- Ru3PtCu2Al6 (I4mm): HISS volume 13.1 Å³/atom
- KSrI3 (Cmcm), at p = 2 GPa: sX-LDA calculated band gap 4.07 eV
- KGeP (P3m1): MS2 electron effective mass 0.29 m_e
- WTi2C2Si (P63/mmc): DFT (PBEsol) (remark: without LO-TO splitting) highest zone-center phonon 669 cm-1
- BClBrI (P21/m), at p = 2 GPa: rVV10 volume 27.2 Å³/atom
- Cd3MnSe4 (R3m): HSE12s (remark: not the ground state) lowest optical phonon at the zone centre (negative if imaginary) 30.12 cm⁻¹
- TiCoSi (P-62m): DFT (PBEsol) volume 12.6 Å³/atom
- LaRu (Pm-3m): RPA@r2SCAN formation energy 0.07 eV/atom
- Mo3Ag (P2/m): PET-OMat-S (machine-learned potential) formation energy 0.37 eV/atom
- Ga3AlPSb3 (Pmm2): HSE06 hybrid DFT calculated smallest direct gap 0.852 eV, hole mass (harmonic mean over directions) 0.134 m_e, shear modulus (Hill average) 37.96 GPa, Young's modulus (Hill average) 94.26 GPa, Poisson's ratio (Hill average) 0.242, Vickers hardness (empirical estimate) 5.732 GPa
- α-titanium: r2SCAN meta-GGA resistivity times mean free path, ρλ (in the basal plane) 13.04 10⁻¹⁶ Ω m², resistivity times mean free path, ρλ (along c) 10.40 10⁻¹⁶ Ω m²
- CsIn2 (Imma): r2SCAN+D3(BJ)-ATM volume 35.8 Å³/atom
- Ti4S7O (P1): MACE-MPA-0 (machine-learned potential) (remark: doubtful; without LO-TO splitting) highest zone-center phonon 677 cm-1
- ZrZn2Ge (P4/mmm): HSE06 hybrid DFT lowest optical phonon at the zone centre (negative if imaginary) 120.6 cm⁻¹
- MgNbPt2 (P4/mmm): PBEsol+DMFT largest lasting moment of a d shell in the paramagnet 0.100 μB, largest instantaneous moment of a d shell 1.731 μB, mass enhancement of the quasiparticles 1.073
- ScHfIr2 (Fm-3m): AM05 density of states within about 0.2 eV of the Fermi level 0.770 states/eV per atom, mean Fermi velocity 5.019 10⁵ m/s
- Sr2Au2BiSb (P-4m2): r2SCAN+SOC density of states within about 0.4 eV of the Fermi level 0.129 states/eV per atom
- Ta3MoW4 (Cmmm): HSE06 hybrid DFT (remark: doubtful: it includes the strain energy of another functional's geometry) formation energy -0.09 eV/atom
- BSH (P21/m): DFT-LDA volume 12.2 Å³/atom
- AgScTe2 (P-4m2): DFT (PBEsol) (remark: without LO-TO splitting) highest zone-center phonon 232 cm-1
- antimony sulfide bromide (C2/m), at p = 4 GPa: HSE06+D3 calculated smallest direct gap 2.146 eV [lab value: SbSBr (Pnma) at ambient pressure: optical gap 2.2 eV (approximate, light absorption)]
- Ba2InBiO6 (Fm-3m): DFT (PBEsol) shear modulus (Hill average) 74.38 GPa, Young's modulus (Hill average) 186.6 GPa, elastic constant C11 242.7 GPa, elastic constant C12 68.61 GPa, elastic constant C44 66.96 GPa, Poisson's ratio (Hill average) 0.254
- AgGaSSe (R3m): vdW-DF-cx (remark: doubtful: it includes the strain energy of another functional's geometry) formation energy -0.05 eV/atom
- Li2YAlSe2S2 (C2): HSE06 hybrid DFT density 3.058 g/cm³, mean distance to the nearest neighbour 2.385 Å, lattice constant b 5.830 Å, lattice constant c 5.849 Å, β of the conventional cell 116.4 °, mean distance from the Y site to its 4 nearest neighbours 2.681 Å
- Ti5Nb (P6/mmm): DFT (PBEsol) elastic constant C33 260.2 GPa, elastic constant C44 36.76 GPa, highest zone-centre vibration of the computed cell 286.3 cm⁻¹, Poisson's ratio (Hill average) 0.352, longitudinal speed of sound in a polycrystal 5.811 km/s, transverse speed of sound in a polycrystal 2.775 km/s
- SrGe3Si (I4mm): HSE06 hybrid DFT lowest optical phonon at the zone centre (negative if imaginary) 82.05 cm⁻¹
- La3Zr2N4 (P-3m1): PET-OMAD-S (machine-learned potential) lowest optical phonon at the zone centre (negative if imaginary) 40.15 cm⁻¹
- CsAg2CeCl6 (R3): HSE06 hybrid DFT magnetic moment 0.10 μB/atom
- Rb2Li2Cd2Se3S (C2): r2SCAN meta-GGA volume 26.5 Å³/atom
- Ti2Se (P63/mmc), -1.2% biaxial strain in the (0001) plane: r2SCAN meta-GGA lowest optical phonon at the zone centre (negative if imaginary) 99.07 cm⁻¹
- SrAl2C2 (P-3m1), (0001) in-plane biaxial strain of +0.5%: r2SCAN meta-GGA energy relative to the unstrained cell 0.633 meV/atom, mean in-plane stress, positive in tension 1.494 GPa
- ordered Sn0.5Si0.125Ge0.375 (Pmm2): DFT-LDA density of states within about 0.2 eV of the Fermi level 0.124 states/eV per atom